- LiH2N [Pccn]: r2SCAN+D3(BJ) (remark: doubtful: it includes the strain energy of another functional's geometry) energy relative to the I-4 structure 21.56 meV/atom